## ZrTaTi2Si4 (No. 6)
r2SCAN results
formation energy per atom: -0.7 eV per atom

## ordered SrRu2GeAs0.5P0.5 (No. 38)
AM05 results
remark: doubtful: it includes the strain energy of another functional's geometry
formation energy per atom: -0.6 eV per atom

## Al3BN2P2 (No. 156)
HSE06 results
formation energy per atom: -0.7 eV per atom

## Al7P2As3Sb2 (No. 160)
PBEsol+D3(BJ) results
remark: doubtful: it includes the strain energy of another functional's geometry
formation energy per atom: -0.3 eV per atom

## CaPb2Te3 (No. 71)
PET-OMat-S (machine-learned potential) results
formation energy per atom: -0.8 eV per atom

## WAlO4 (No. 14)
LDA results
remark: doubtful: it includes the strain energy of another functional's geometry
formation energy per atom: -2.7 eV per atom

## ZnIn3AsS4 (P1)
PET-OMAD-S (machine-learned potential) results
formation energy per atom: -0.5 eV per atom

## ordered Ga0.25Al0.75Sb (No. 25)
r2SCAN results
formation energy per atom: -0.3 eV per atom

## CsLiHgS2 (No. 119)
HSE06 results
formation energy per atom: -1.0 eV per atom

## KBaSb (No. 216)
r2SCAN results
formation energy per atom: -1.0 eV per atom

## CuAl2Se4 (No. 111)
PBEsol results
formation energy per atom: -0.6 eV per atom

## TiRu2NiAl2 (No. 65)
PET-OMat-S (machine-learned potential) results
formation energy per atom: -0.7 eV per atom

## ordered WTa0.5Nb0.5C2 (No. 47)
PBEsol results
formation energy per atom: -0.2 eV per atom

## InGaV2O8 (C2/m)
r2SCAN results
formation energy per atom: -2.3 eV per atom

## SrCrGe (No. 129)
PBEsol results
remark: not the ground state
formation energy per atom: -0.1 eV per atom

## Mg2Ni3PdAl2 (No. 107)
PET-OMat-S (machine-learned potential) results
formation energy per atom: -0.5 eV per atom

## Si2CSn (No. 42)
SCAN results
remark: doubtful: it includes the strain energy of another functional's geometry
formation energy per atom: 0.4 eV per atom

## GaPd2Cu (Fm-3m)
MACE-MPA-0 (machine-learned potential) results
formation energy per atom: -0.5 eV per atom

## ordered Sc0.6Ga0.2Al0.2N (No. 107)
HSE06 results
formation energy per atom: -1.4 eV per atom

## Li3Lu2ScTe6 (P-31m)
r2SCAN+D3(BJ)-ATM results
formation energy per atom: -1.5 eV per atom

## As4Se4I3Br (Cm)
LDA results
remark: doubtful: it includes the strain energy of another functional's geometry
formation energy per atom: -0.4 eV per atom

## YPdGa2Al4 (P4/mmm)
LDA results
formation energy per atom: -0.6 eV per atom

## ordered Si0.75Ge0.25SSe (No. 1)
SCAN results
remark: doubtful: it includes the strain energy of another functional's geometry
formation energy per atom: -0.6 eV per atom

## CrHfAs2 (No. 164)
LDA results
formation energy per atom: -0.6 eV per atom

## LaIrIn2 (No. 63)
MACE-MPA-0 (machine-learned potential) results
formation energy per atom: -0.6 eV per atom

## TiMoTe4 (No. 187)
HSE06 results
remark: doubtful: it includes the strain energy of another functional's geometry
formation energy per atom: -0.5 eV per atom

## IrB2 (No. 194)
r2SCAN+SOC results
formation energy per atom: -0.1 eV per atom

## Ta4AlC2As (No. 187)
SOGGA results
formation energy per atom: -0.6 eV per atom

## ordered Mg0.5Cd0.25Zn0.25S (No. 8)
MACE-MPA-0 (machine-learned potential) results
formation energy per atom: -1.1 eV per atom

## CoCu5 (P4/mmm)
MACE-MPA-0 (machine-learned potential) results
formation energy per atom: 0.1 eV per atom

## LaHgBiO (P4/nmm)
SCAN+rVV10 results
formation energy per atom: -1.7 eV per atom

## CsK2TlF4 (No. 8)
r2SCAN results
formation energy per atom: -2.6 eV per atom